Computed values

Within PET-OMat-S (machine-learned potential), CoAu2Ag in C2/m is found to have a lowest optical phonon at the zone centre (negative if imaginary) of 70.28 cm⁻¹. cubic Y$_{2}$O$_{3}$ (P = 12 GPa) was studied in GGA-PBE, where its calculated band gap equals 4.55 eV. As measured, Y2O3 (Ia-3) at ambient pressure has a band gap of 5.6 eV (approximate value).